DFT results

ωB97X-D3(BJ) run on gas-phase abstraction Ir(EtCp)(CO)2 + H → Ir(cyclo[C(CH2CH2)CHCHCHCH])(CO)2 + H2 finished: Hirshfeld partial charge on the Ir atom of the first product = 0.04 e, r(H-H) for the newly formed bond in product 2 = 0.76 Å, Mayer bond order between the two newly bonded H atoms of the second product = 1.00